Simulation summary

Formula & Symmetry & Functional & Result \\
\hline
tetragonal RbBa$_{2}$AgO$_{4}$ & I4/mmm, tetragonal & r2SCAN+rVV10 & E$_{form}$ -1.86 eV per atom \\
hexagonal TaReP$_{2}$ & P$\bar{6}$m2, hexagonal & r²SCAN & ρ 12.04 g/cm³; E$_{coh}$ per atom 6.12 eV per atom; electronic density of states at the Fermi level N(E$_{F}$) 0.491 per eV per atom \\